{"formula": "MnBi (manganese bismuthide)", "sg": "#194", "case": "(10-10) face, slab thickness = 3.7 Å", "xc": "DFT-PBEsol", "density of states within about 0.2 eV of the Fermi level [states/eV per atom]": 0.501, "largest spin moment on one atom [μB]": 3.421}
{"formula": "AlN", "sg": "F-43m", "case": "(110) surface, 7.8 Å film", "lab value": "AlN (P63mc): electron affinity 1.9 eV", "xc": "HSE03", "electron affinity [eV]": 2.94}
{"formula": "SrMg2N2", "sg": "#164", "case": "antimony on the magnesium site, with 5.56% antimony", "xc": "DFT-PBE", "lattice constant a [Å]": 3.662, "lattice constant c [Å]": 6.449, "mean distance from the doped site to its 4 nearest neighbours [Å]": 2.288, "change in volume per atom [%]": 2.075}
{"formula": "Si5C3SnGe", "sg": "#8", "xc": "DFT-PBE", "mean distance from Ge to its 4 nearest neighbours [Å]": 2.418, "mean distance from Sn to its 4 nearest neighbours [Å]": 2.589}
{"formula": "InN (indium mononitride)", "sg": "#216", "lab value": "a = 4.98 Å (cubic, 300 K), density 6.97 g/cm³ (cubic, X-ray)", "xc": "DFT-PBE", "lattice constant a [Å]": 5.041, "density [g/cm³]": 6.681, "mean distance to the nearest neighbour [Å]": 2.183, "mean distance from In to its 4 nearest neighbours [Å]": 2.183}
{"formula": "Fe2CoPd", "sg": "P4/mmm", "case": "(110) surface, 3.8 Å film", "xc": "DFT (LDA)", "density of states within about 0.2 eV of the Fermi level [states/eV per atom]": 0.836, "spin polarisation near the Fermi level [%]": -58.74, "largest spin moment on one atom [μB]": 2.812}
{"formula": "WO3 (tungstia)", "sg": "#221", "case": "neutral hydrogen interstitial, supercell of 32 atoms", "xc": "DFT-PBEsol", "net spin moment of the cell [μB]": 0.970, "largest spin moment on one atom [μB]": 0.355}
{"formula": "B11 TiCu", "case": "(100) face, slab thickness = 9.4 Å", "xc": "DFT-r2SCAN", "theoretical band gap [eV]": 0.00}
{"formula": "AlIn2Ga2P5", "sg": "#119", "xc": "r2SCAN+rVV10", "formation energy [eV/atom]": -0.47}
{"formula": "HfZrTi2S8", "sg": "#10", "xc": "PBE+D3(BJ)", "shear modulus (Hill average) [GPa]": 30.61, "Young's modulus (Hill average) [GPa]": 73.42, "Poisson's ratio (Hill average)": 0.200}
{"formula": "TiO2-II", "sg": "Pbcn", "case": "(100) surface, 4.5 Å film", "lab value": "TiO2 (rutile, P42/mnm): mean surface energy 2.2 J/m² (surface enthalpy)", "xc": "MACE-MPA-0+D3(BJ) (machine-learned potential)", "surface energy [J/m2]": 1.41}
{"formula": "SnGeSb4Te8", "sg": "C2/m", "case": "sheet, 1 layer", "xc": "rev-vdW-DF2", "ionization potential [eV]": 4.93}
{"formula": "InAlPSb", "sg": "P3m1", "case": "Cd substituting for In, 1 in 9", "xc": "DFT-r2SCAN", "substitution energy [eV]": 0.14}
{"formula": "W2Ga5", "sg": "#127", "case": "(100) face, slab thickness = 9.1 Å", "xc": "DFT-PBE", "density of states within about 0.2 eV of the Fermi level [states/eV per atom]": 0.487}
{"formula": "TiMoAl6", "sg": "C2/m", "case": "Cd substituting for Al (next to 8 Al, 3 Mo and 1 Ti), 1 in 18", "xc": "MS2", "density of states within about 0.4 eV of the Fermi level [states/eV per atom]": 0.292}
{"formula": "BiSb3Se3Te3", "sg": "#8", "case": "freestanding sheet, 2 ML", "xc": "SCAN", "electron affinity [eV]": 4.73}